| crystal | space group | case | theory | result |
|---|---|---|---|---|
| Ga3 In1 P3 Sb1 (11-20) surface | #156 | 4.0 Å thick layer | HISS+SOC | theoretical minimum direct energy gap 2.628 eV |
| Br6 Li2 Rb1 Sb1 | #148 | - | HISS+SOC | theoretical minimum direct energy gap 3.838 eV; harmonic mean of the directional hole effective masses 2.923 m_e |
| tetragonal CsReO4 (001) surface | #141 | 14.7 Å thick layer | HSE06@PBE | theoretical minimum direct energy gap 5.880 eV |
| Mg2ZnN2 | C2/m | (100) surface, 4.6 Å film | HSE | theoretical minimum direct energy gap 0.855 eV |
| MgS2 (magnesium sulfide) | #205 | (110) face, 8.6 Å thick layer | HSE | theoretical minimum direct energy gap 3.023 eV |
| Ag3 As1 S4 (100) surface | #31 | 7.7 Å thick layer | LDA | theoretical minimum direct energy gap 1.470 eV |
| SnPt3S8 (tin platinum sulfide) | #10 | - | GW (G₀W₀@r²SCAN) | theoretical minimum direct energy gap 2.134 eV |
| Pb5SSe2Te2 | Immm | - | r²SCAN | theoretical minimum direct energy gap 0.659 eV |
| Cs2SnHg2Te4 (cesium tin mercury telluride) | #12 | - | sX-LDA | theoretical minimum direct energy gap 1.167 eV |
| WTe2 (tungsten telluride) | #187 | isolated sheet, layer number N = 1 | r²SCAN | theoretical minimum direct energy gap 1.177 eV |
| As1 In5 N1 P3 (010) surface | #8 | 8.1 Å thick layer | HSE | theoretical minimum direct energy gap 1.708 eV |
| Ag1 N1 O3 (001) surface | #18 | 10.2 Å thick layer | GGA-PBEsol | theoretical minimum direct energy gap 2.033 eV |